substitutional Mg at the Si site 5.4 Å below the Sc-terminated ScSi(010) surface, axes labelled so that c < a < b / RPBE on rescaled rev-vdW-DF2 geometries (remark: the same calculation in rev-vdW-DF2 missed its lab check on pure metals) / energy to replace one silicon atom with magnesium using the elemental solids as reservoirs 2.29 eV
diamond cubic Si, Te_Si-Al_Si complex, spin-polarized, total moment 0 μB at charge state +1 and 1 μB at charge state 0 / r2SCAN (remark: depends on the cell's size; from an extrapolated curve; such barriers missed their lab check, and real ones can be far lower) / classical thermal barrier for hole capture from the 1D configuration-coordinate model, starting charge state 0 1.95 eV